Computed values

We ran DD-r²SCANH with spin-orbit coupling on HgCd₂O₃ (R3̄m, #166) and found that its smallest vertical gap relative to the band gap Eg, both from DD-r2SCANH is 0.17 eV. We ran r2SCAN on Sc8As3Se5 (I4/mmm) and found that its net spin moment is 0.00 μ_B/atom. When a Cuᵢ center in hexagonal GdInO₃ is calculated with r2SCAN (remark: may include the filling of a band), the binding energy of a single interstitial Cu atom is -3.19 eV. When TaV₂C₂ (R3̄m, #166) is calculated with LDA, the bulk modulus B is 267 GPa. We ran r²SCAN+U on Ca₃ZnV₄(PO₄)₈ (C2/m, #12) and found that its bulk modulus B is 81 GPa. We ran r²SCAN+U on SrCu23O24 (P-1) and found that its net spin moment is 0.00 μ_B/atom. We ran r2SCAN on CoCr₂Se₄ (C2/m, #12) and found that its net spin moment is 0.00 μ_B/atom. When ordered BiTe₀.₅S₂.₅ (Pmmn, #59) is calculated with r²SCAN+rVV10, the formation energy per atom is -0.20 eV atom⁻¹. We ran HSE06 on Sr₂Si₅N₈ (Pmn2₁, #31) and found that its net spin moment is 0.00 μ_B/atom. When a (1 1 2)-oriented CeZn₂Al₂ surface (I4/mmm, #139) is calculated with RPBE (remark: on (112), C nearest to Ce, O to Al), the DFT-RPBE CO₂ dissociation barrier starting from the gas-phase molecule is 0.053 eV. When a (1 2 0)-oriented ordered Mg₀.₅Cd₀.₂₅Zn₀.₂₅S surface (Pmn2₁, #31) is calculated with r²SCAN+rVV10, the surface energy γ is 0.65 J/m². We ran r2SCAN on Be2Ge2AsP3 (C2) and found that its atomic volume is 18.1 Å^3/atom.